According to r2SCAN, ZnTiO3 (Cmc21) has a volume of 10.5 Å³ per atom.